DFT results

Q: What does r2SCAN+rVV10 give for Mg2Ac4Ni2O11N (space group Pm) (dopants on nearby sites) (remark: doubtful: it includes the strain energy of another functional's geometry)?
A: The pair interaction energy E_int (negative values indicate attraction) is -2.413 eV.

Task: estimate the HSE03 result for Sn3InGe11C3 (space group P1) (close pair) (remark: doubtful: it includes the strain energy of another functional's geometry).
Answer: pair interaction energy E_int (negative values indicate attraction) -0.530 eV

Task: estimate the r²SCAN result for Sn6Ge14As (space group Cm) (middle one of the dopant pairs) (remark: doubtful).
Answer: pair interaction energy E_int (negative values indicate attraction) 0.397 eV

Task: estimate the SOGGA result for CaSb7Te6 (space group Cm) (middle one of the dopant pairs) (remark: doubtful: it includes the strain energy of another functional's geometry).
Answer: pair interaction energy E_int (negative values indicate attraction) 1.760 eV

Q: What does HSE give for Hf9BiSi5 (space group Cmmm) (close pair) (remark: doubtful: it includes the strain energy of another functional's geometry)?
A: The pair interaction energy E_int (negative values indicate attraction) is 0.204 eV.

Q: What does r²SCAN give for Pt14BiSi20 (space group P1) (dopants on nearby sites) (remark: doubtful: the cells may differ in a second way, such as a distortion that only some of them made, so their differences needn't come from the stated change)?
A: The pair interaction energy E_int (negative values indicate attraction) is -0.127 eV.

Q: What does HSE give for TaTi7N4 (space group Imma) (middle pair) (remark: doubtful: it includes the strain energy of another functional's geometry)?
A: The pair interaction energy E_int (negative values indicate attraction) is 0.063 eV.

Task: estimate the GGA-PBEsol result for W9Tl2Si16 (space group P1) (distant dopant pair) (remark: doubtful).
Answer: pair interaction energy E_int (negative values indicate attraction) -0.322 eV

Q: What does HSE give for In7Al28As12S2Sb21 (space group P1) (dopants on nearby sites) (remark: doubtful: it includes the strain energy of another functional's geometry)?
A: The pair interaction energy E_int (negative values indicate attraction) is -0.492 eV.

Q: What does PET-OMat-S (machine-learned potential) give for MoGe5N8 (space group Pm) (middle one of the dopant pairs)?
A: The pair interaction energy E_int (negative values indicate attraction) is -0.571 eV.

Q: What does HSE give for Nb8MoRh7 (space group Cmmm) (distant dopant pair) (remark: doubtful: it includes the strain energy of another functional's geometry)?
A: The pair interaction energy E_int (negative values indicate attraction) is -0.859 eV.

Task: estimate the DFT-LDA result for Mg4MnNi7 (space group Cmm2) (dopants on nearby sites) (remark: doubtful: it includes the strain energy of another functional's geometry).
Answer: pair interaction energy E_int (negative values indicate attraction) 0.227 eV